First-principles data

AgCuBi₂O₄ (P6̄m2)
functional: PBEsol
lowest optical phonon frequency at Γ (imaginary shown as negative): 17.92 cm⁻¹

Ga₂CoIr₂FeHf₂ (P4̄m2)
functional: r2SCAN
remark: doubtful
lowest optical phonon frequency at Γ (imaginary shown as negative): 97.10 cm⁻¹